Calculated properties

r²SCAN+rVV10 gives rhombohedral Ir₂Si₃Te₃ (R-3, no. 148) a bulk modulus of 119 GPa.